Q: What does r²SCAN+rVV10 with HSE06 band edges give for tetragonal Sr2TiO4(001) contacted by L10 NbIr(110) (remark: this method failed a lab check: a barrier's change between two metals on one substrate)?
A: The electron barrier is -0.0852 eV and the hole barrier is 3.62 eV.

Task: estimate the r²SCAN+rVV10 with HSE06 band edges result for Pb(111) on TiO2-ended BaTiO3(001) (cubic perovskite structure).
Answer: electron barrier 0.0196 eV

Task: estimate the r²SCAN+rVV10 with HSE06 band edges result for cubic Na2Se(110) contacted by fcc Al(110), fit 3 (remark: this method failed a lab check: a barrier's change between two metals on one substrate).
Answer: electron barrier 0.173 eV and hole barrier 2.77 eV

Q: What does r²SCAN+rVV10 with HSE06 band edges give for PtS2 monolayer contacted by Cu(100) (remark: this method failed a lab check: a barrier's change between two contacts, against spectra)?
A: The electron barrier is 1.02 eV and the hole barrier is 1.63 eV.

Q: What does r²SCAN+rVV10 with HSE06 band edges give for TiO2(110) (P42/mnm) contacted by orthorhombic CuTe(001) (remark: this method failed a lab check: a barrier's change between two metals on one substrate)?
A: The electron barrier is 0.612 eV and the hole barrier is 2.76 eV.

Q: What does r²SCAN+rVV10 with HSE06 band edges give for PdSe2 monolayer contacted by TiTe2 (remark: this method failed a lab check: a barrier's change between two contacts, against spectra)?
A: The electron barrier is 1.27 eV and the hole barrier is 0.978 eV.

Task: estimate the r²SCAN+rVV10 with HSE06 band edges result for fluorite CaF2(111) contacted by L12 NbIr3(100), fit 3 (remark: this method failed a lab check: a barrier's change between two metals on one substrate).
Answer: electron barrier 3.20 eV and hole barrier 6.29 eV

Task: estimate the r²SCAN+rVV10 with HSE06 band edges result for Fm-3m Al(111) on P63/mmc Al5C3N(0001) (remark: this method failed a lab check: a barrier's change between two metals on one substrate).
Answer: electron barrier 0.939 eV and hole barrier 1.36 eV

Task: estimate the r²SCAN+rVV10 with HSE06 band edges result for orthorhombic Sr2Sn(001) contacted by tetragonal YSi2(001) (remark: this method failed a lab check: a barrier's change between two metals on one substrate).
Answer: electron barrier 0.511 eV and hole barrier 0.0165 eV

Q: What does r²SCAN+rVV10 with HSE06 band edges give for triclinic Ca2V2O7(101) contacted by orthorhombic Y4C5(110) (remark: this method failed a lab check: a barrier's change between two metals on one substrate)?
A: The electron barrier is 0.638 eV and the hole barrier is 3.87 eV.

Q: What does r²SCAN with HSE06 band edges give for the Ga/GaSb(100) metal-semiconductor junction (remark: this method failed a lab check: a barrier's change between two contacts on one III–V crystal; this method failed a lab check: a barrier's change between two nitrides or other such compounds on Si or Ge)?
A: The electron barrier is 0.504 eV and the hole barrier is 0.0339 eV.
In experiments on Ga on GaSb, the Schottky barrier for electrons is 0.47 eV (single crystal, (110) face, in situ cleaved, n-type, UPS).

Task: estimate the r²SCAN+rVV10 with HSE06 band edges result for 1:2 ordered perovskite Ba3MgNb2O9(0001) contacted by fcc Au(111) (remark: this method failed a lab check: a barrier's change between two metals on one substrate).
Answer: electron barrier 2.61 eV and hole barrier 1.64 eV

Q: What does r²SCAN+rVV10 with HSE06 band edges give for antifluorite Li2O(111) contacted by tetragonal MoSi2(001), fit 2 (remark: this method failed a lab check: a barrier's change between two metals on one substrate)?
A: The electron barrier is 4.41 eV and the hole barrier is 2.26 eV.

Task: estimate the r²SCAN+rVV10 with HSE06 band edges result for cubic AlAs(100) contacted by tetragonal VNi3(001) (remark: this method failed a lab check: a barrier's change between two metals on one substrate).
Answer: electron barrier 1.31 eV and hole barrier 0.666 eV

Q: What does r²SCAN+rVV10 with HSE06 band edges give for cubic BaF2(111) contacted by orthorhombic Nb2B3(111), fit 2 (remark: this method failed a lab check: a barrier's change between two metals on one substrate)?
A: The electron barrier is 2.34 eV and the hole barrier is 6.50 eV.

Q: What does r²SCAN+rVV10 with HSE06 band edges give for a film of Ir(001) on Sr-terminated SrHfO3(101)?
A: The electron barrier is 2.61 eV.

Task: estimate the r²SCAN+rVV10 with HSE06 band edges result for orthorhombic InSbS3(001) contacted by tetragonal TiAl3(001), fit 2 (remark: this method failed a lab check: a barrier's change between two metals on one substrate).
Answer: electron barrier 0.172 eV and hole barrier 1.98 eV

Task: estimate the r²SCAN+rVV10 with HSE06 band edges result for Pd(111) on GeO2(0001) (quartz structure).
Answer: electron barrier 0.674 eV

Q: What does r²SCAN+rVV10 with HSE06 band edges give for trigonal SiO2(10-11) contacted by delafossite PtCoO2(0001), fit 2 (remark: this method failed a lab check: a barrier's change between two metals on one substrate)?
A: The electron barrier is 3.64 eV and the hole barrier is 4.23 eV.

Task: estimate the r²SCAN+rVV10 with HSE06 band edges result for InSe monolayer contacted by NiAl(110) (remark: this method failed a lab check: a barrier's change between two contacts, against spectra).
Answer: electron barrier 0.491 eV and hole barrier 1.92 eV

Q: What does r²SCAN+rVV10 with HSE06 band edges give for tetragonal Ba4Sb2O(101) contacted by hexagonal NbSe2(0001) (remark: this method failed a lab check: a barrier's change between two metals on one substrate)?
A: The electron barrier is 1.11 eV and the hole barrier is -0.150 eV.

Task: estimate the r²SCAN+rVV10 with HSE06 band edges result for Au(001) on HfO2(001) (baddeleyite structure).
Answer: electron barrier 2.18 eV
In experiments on Au on HfO2, the Schottky barrier for electrons is 3.7 eV (ALD film on (100) Si, internal photoemission).

Q: What does r²SCAN+rVV10 with HSE06 band edges give for a film of Bi(0001) on LaPO4(001)?
A: The electron barrier is 3.36 eV.

Q: What does r²SCAN+rVV10 with HSE06 band edges give for layered antiperovskite Na4OI2(001) contacted by bcc Mo(110), fit 2 (remark: this method failed a lab check: a barrier's change between two metals on one substrate)?
A: The electron barrier is 1.07 eV and the hole barrier is 2.65 eV.

Task: estimate the r²SCAN with HSE06 band edges result for Ru2Si on Ga2AsSb(001) (remark: this method failed a lab check: a barrier's change between two contacts on one III–V crystal; this method failed a lab check: a barrier's change between two nitrides or other such compounds on Si or Ge).
Answer: electron barrier 0.0260 eV and hole barrier 0.386 eV

Task: estimate the r²SCAN+rVV10 with HSE06 band edges result for cubic C(100) contacted by cubic ScPt3(100) (remark: this method failed a lab check: a barrier's change between two metals on one substrate).
Answer: electron barrier 4.33 eV and hole barrier 0.974 eV

Task: estimate the r²SCAN+rVV10 with HSE06 band edges result for monoclinic Cu2GeS3(010) contacted by cubic SrMg(110) (remark: this method failed a lab check: a barrier's change between two metals on one substrate).
Answer: electron barrier 0.0410 eV and hole barrier 1.19 eV

Task: estimate the r²SCAN+rVV10 with HSE06 band edges result for rhombohedral YOF(0001) contacted by hexagonal Co(0001) (remark: this method failed a lab check: a barrier's change between two metals on one substrate).
Answer: electron barrier 3.11 eV and hole barrier 3.55 eV

Task: estimate the r²SCAN+rVV10 with HSE06 band edges result for cubic CsCl(110) contacted by cubic Nb3Ge(110) (remark: this method failed a lab check: a barrier's change between two metals on one substrate).
Answer: electron barrier 1.52 eV and hole barrier 5.07 eV

Task: estimate the r²SCAN+rVV10 with HSE06 band edges result for tetragonal HfO2(001) contacted by hexagonal Zr(10-10) (remark: this method failed a lab check: a barrier's change between two metals on one substrate).
Answer: electron barrier 1.47 eV and hole barrier 4.83 eV

Q: What does r²SCAN+rVV10 with HSE06 band edges give for hexagonal CuScO2(11-20) contacted by CsCl-type ThTe(110) (remark: this method failed a lab check: a barrier's change between two metals on one substrate)?
A: The electron barrier is 0.640 eV and the hole barrier is 3.01 eV.

Task: estimate the r²SCAN+rVV10 with HSE06 band edges result for post-perovskite CaPtO3(011) contacted by δ-NbN(100) (remark: this method failed a lab check: a barrier's change between two metals on one substrate).
Answer: electron barrier 1.23 eV and hole barrier 1.87 eV